zinc-blende gallium monophosphide, chlorine dopant on a phosphorus site (Cl_P) by r²SCAN with HSE06 band edges (remark: a charge may not be stable) → (2+/+) charge transition level above the VBM 1.48 eV, (2+/+) charge transition level below the CBM 0.78 eV, (+/0) charge transition level above the VBM 1.52 eV, (+/0) charge transition level below the CBM 0.74 eV, (0/-) charge transition level above the VBM 2.17 eV, (0/-) charge transition level below the CBM 0.09 eV
sapphire (aluminum(III) oxide), iron dopant on an aluminum site (Fe_Al) by HSE06 hybrid DFT (remark: less sure for a partly filled d or f shell; the host's gap may be too narrow; this method missed its lab check) → (2+/+) charge transition level above the VBM 0.50 eV, (2+/+) charge transition level below the CBM 7.61 eV, (+/0) charge transition level above the VBM 1.14 eV, (+/0) charge transition level below the CBM 6.97 eV, (0/-) charge transition level above the VBM 4.22 eV, (0/-) charge transition level below the CBM 3.89 eV
4H-SiC in P63mc, Nb on Si's site, on the quasi-cubic site of Si, net spin 1 μB at charge 0 and 2 μB at charge -1 by HSE06 hybrid DFT → (0/-) charge transition level above the VBM 2.82 eV, (0/-) charge transition level below the CBM 0.32 eV
baddeleyite-type hafnium(IV) oxide, scandium dopant on a hafnium site (Sc_Hf), net spin 1 μB at charge 0 and 0 μB at charge -1 by HSE06 hybrid DFT (remark: the same atoms are lower as another defect) → (0/-) charge transition level above the VBM 0.58 eV, (0/-) charge transition level below the CBM 5.14 eV
oxygen–nitrogen-vacancy complex, with oxygen on the boron sublattice, in a free-standing hexagonal BN monolayer by r²SCAN+rVV10 + spin-orbit coupling (remark: the electrons may not be bound; an unsure charge correction; such values missed their lab check) → (-/2-) charge transition level above the VBM 6.05 eV, ε(-1/-2) − E_vac 0.01 eV
C adatom on free-standing monolayer 2H-WSe2 by dielectric-dependent range-separated hybrid r²SCAN (remark: the same atoms are lower as another defect; such values missed their lab check) → (2+/+) charge transition level above the VBM 0.18 eV, (2+/+) charge transition level below the CBM 2.40 eV, ε(+2/+1) − E_vac -5.59 eV, (+/0) charge transition level above the VBM 1.05 eV, (+/0) charge transition level below the CBM 1.53 eV, ε(+1/0) − E_vac -4.72 eV
Te-substitutional Sn in freestanding ML 2H-MoTe2 by HSE06 hybrid DFT (remark: a charge is only barely stable; such values missed their lab check) → (+/0) charge transition level above the VBM 0.08 eV, (+/0) charge transition level below the CBM 1.49 eV, ε(+1/0) − E_vac -5.14 eV
CdI2-type hafnium(IV) sulfide, carbon interstitial defect (C_i) by HSE06 hybrid DFT (remark: a lower state may be missing; a charge may not be stable; this method missed its lab check) → (0/-) charge transition level above the VBM 0.93 eV, (0/-) charge transition level below the CBM 0.90 eV, (-/2-) charge transition level above the VBM 1.09 eV, (-/2-) charge transition level below the CBM 0.74 eV
diamond cubic elemental silicon in Fd-3m, No. 227, lithium interstitial defect (Li_i) by r²SCAN with HSE06 band edges + a hydrogenic model with r²SCAN's band mass (remark: a lower state may be missing) → (+/0) charge transition level above the VBM 1.11 eV, (+/0) charge transition level below the CBM 0.03 eV [measured: Si (Fd-3m): defect level below the conduction band = 0.034 eV (for Li, donor, interstitial), defect level below the conduction band = 0.03 eV (single crystal, for Li, donor, interstitial)]
tetragonal PbTiO3 in P4mm, In on Pb's site by HSE06 hybrid DFT (remark: the host's gap is unsure; not checked against measurements) → (+/-) charge transition level above the VBM 2.05 eV, (+/-) charge transition level below the CBM 1.10 eV
tritantalum pentanitride in Cmcm, No. 63, iron dopant on a tantalum site (Fe_Ta), on the 4c site with 6 N neighbours at a mean 2.08 Å by DD-RSH-CAM (remark: less sure for a partly filled d or f shell; a charge may not be stable; this method missed its lab check) → (4+/3+) charge transition level above the VBM 0.01 eV, (4+/3+) charge transition level below the CBM 2.29 eV
O_i in amorphous Ga2O3, at a site where it rests at charge 0 as a peroxide ion, with O bonded to Ga at 1.88 Å, Ga at 2.15 Å, and O bonded to Ga at 1.98 Å, Ga at 2.08 Å by r2SCAN meta-GGA (remark: a learned potential made the glass; not checked against measurements, and a related check on crystals missed; one site in one model) → (0/2-) charge transition level above the VBM 0.80 eV
γ-indium(II) selenide in R3m, No. 160, silicon interstitial defect (Si_i) by HSE06 hybrid DFT (remark: a lower state may be missing; this method missed its lab check) → (2+/0) charge transition level above the VBM 0.74 eV, (2+/0) charge transition level below the CBM 0.41 eV
interstitially incorporated Cu in amorphous Hf2Si2O5N2, mean over cells' lowest sites by PBEsol on r²SCAN geometries (remark: not checked against measurements; a learned potential made the glass) → (2+/+) charge transition level above the VBM 0.17 eV, (+/-) charge transition level above the VBM 2.17 eV
zirconium(IV) oxide in Pca21, No. 29, nitrogen dopant on an oxygen site (N_O), on the 4a site with 3 Zr + 1 O neighbours at a mean 2.23 Å by DD-RSH-CAM (remark: this method missed its lab check) → (4+/3+) charge transition level above the VBM 1.86 eV, (4+/3+) charge transition level below the CBM 4.61 eV
Aurivillius-phase SrBi2Ta2O9 in Cmc21, Hf on Bi's site by HSE06 + a hydrogenic model with r²SCAN's band mass (remark: spin-orbit coupling matters here, and is left out; less sure for a partly filled d or f shell; the host's gap is unsure; this method missed its lab check) → (+/0) charge transition level above the VBM 3.79 eV, (+/0) charge transition level below the CBM 0.00 eV
ordered Hf0.5Zr0.5O2 in Pc, No. 7, complex of a silicon dopant on a hafnium site and a carbon dopant on an oxygen site (Si_Hf–C_O), an ordered alloy, in its lowest form at each charge by r2SCAN meta-GGA (remark: its two charges lie on unlike sites or axes; not checked against measurements) → (+/2-) charge transition level above the VBM 2.71 eV, pressure coefficient of ε(+1/-2) − EV 11 meV/GPa, pressure coefficient of the depth of the (+1/-2) charge transition level below the conduction band edge 2 meV/GPa
an extra Cu atom in amorphous LaAlO3, mean over cells' lowest sites by DD-PBE0 on r²SCAN geometries (remark: not checked against measurements; a learned potential made the glass) → (2+/+) charge transition level above the VBM 2.63 eV, (+/-) charge transition level above the VBM 4.63 eV
cubic dysprosium sesquioxide, tantalum interstitial defect (Ta_i) by r²SCAN with HSE06 band edges (remark: a lower state may be missing; spin-orbit coupling matters here, and is left out; less sure for a partly filled d or f shell; an unsure finite-size correction; the host's gap may be too narrow) → (5+/4+) charge transition level above the VBM 2.77 eV, (5+/4+) charge transition level below the CBM 2.68 eV
single Rh impurity in hydrogenated a-SiC with 42% H, mean over cells' lowest sites by r²SCAN+rVV10 on r²SCAN geometries (remark: not checked against measurements; the glass is a bond-switching model; charge or spin leaves the guest in some cells) → (+/0) charge transition level above the VBM 0.91 eV, (0/-) charge transition level above the VBM 1.38 eV
ordered In0.75Al0.25As in P-43m, No. 215, zirconium dopant on an aluminum site (Zr_Al), an ordered alloy by DD-RSH-CAM + a hydrogenic model with r²SCAN's band mass (remark: spin-orbit coupling matters here, and is left out; less sure for a partly filled d or f shell; this method missed its lab check) → (+/0) charge transition level above the VBM 1.15 eV, (+/0) charge transition level below the CBM 0.00 eV
interstitially incorporated Cu in amorphous Zn2SiO4, mean over cells' lowest sites by PBEsol on r²SCAN geometries (remark: not checked against measurements; a learned potential made the glass; a charge between them is left out, as it didn't stay on the guest) → (+/-) charge transition level above the VBM 2.26 eV
InGaZnO4 in P2/m, N on O's site next to a vacancy of In, with its cations ordered, in its lowest form at each charge by r2SCAN meta-GGA (remark: its two charges lie on unlike sites or axes; not checked against measurements) → (+/0) charge transition level above the VBM 1.23 eV, pressure coefficient of ε(+1/0) − EV 2 meV/GPa, pressure coefficient of the depth of the (+1/0) charge transition level below the conduction band edge 17 meV/GPa
wurtzite gallium mononitride, barium dopant on a gallium site (Ba_Ga) by DD-RSH-CAM (remark: this method missed its lab check) → (+/0) charge transition level above the VBM 0.96 eV, (+/0) charge transition level below the CBM 2.67 eV, (0/-) charge transition level above the VBM 1.48 eV, (0/-) charge transition level below the CBM 2.16 eV
anatase TiO2 in I41/amd, interstitial Cl by DD-RSH-CAM (remark: a lower state may be missing; this method missed its lab check) → (3+/+) charge transition level above the VBM 2.53 eV, (3+/+) charge transition level below the CBM 2.13 eV
zinc-blende InP in F-43m, Ir on In's site by HSE06 hybrid DFT (remark: spin-orbit coupling matters here, and is left out; less sure for a partly filled d or f shell; a charge may not be stable) → (2+/+) charge transition level above the VBM 0.26 eV, (2+/+) charge transition level below the CBM 1.16 eV
oxygen interstitial (O_i) in a-In-Ga-Zn-O with In:Ga:Zn = 4:1:1, at a site where it rests at charge 0 as a peroxide ion, with O bonded to In at 2.10 Å, In at 2.37 Å, and O bonded to In at 2.23 Å, In at 2.28 Å by HSE06 hybrid DFT (remark: a learned potential made the glass; not checked against measurements, and a related check on crystals missed; one site in one model) → (0/2-) charge transition level above the VBM 1.37 eV
zinc-blende gallium monoarsenide, complex of an arsenic monovacancy and a nitrogen dopant on an arsenic site (V_As–N_As), in its lowest form at each charge by r2SCAN meta-GGA (remark: one charge would lose its carrier to a band) → (3+/+) charge transition level above the VBM -0.17 eV, pressure coefficient of ε(+3/+1) − EV -99 meV/GPa, pressure coefficient of the depth of the (+3/+1) charge transition level below the conduction band edge 209 meV/GPa
zinc telluride in F-43m, No. 216, boron dopant on a tellurium site (B_Te) by HSE06 + a hydrogenic model with r²SCAN's band mass (remark: spin-orbit coupling matters here, and is left out) → (0/-) charge transition level above the VBM 0.07 eV, (0/-) charge transition level below the CBM 2.25 eV
interstitially incorporated Sb in amorphous Al2O3, mean over cells' lowest sites by HSE06 on r²SCAN geometries (remark: not checked against measurements; a learned potential made the glass) → (3+/+) charge transition level above the VBM 2.59 eV, (+/-) charge transition level above the VBM 3.70 eV
wurtzite aluminium nitride in P63mc, No. 186, iron interstitial defect (Fe_i) by G0W0 from r²SCAN + r²SCAN relaxation energies (remark: a lower state may be missing; less sure for a partly filled d or f shell; an unsure finite-size correction; the host's gap may be too narrow; not converged with the cell's size; not checked against measurements) → (3+/2+) charge transition level above the VBM 0.61 eV
ordered Sc0.125Al0.875N in Cm, No. 8, chlorine interstitial defect (Cl_i), an ordered alloy by r²SCAN with HSE06 band edges (remark: a lower state may be missing; not converged with the cell's size; a charge may not be stable; the host's gap may be too narrow) → (+/0) charge transition level above the VBM 2.27 eV, (+/0) charge transition level below the CBM 3.08 eV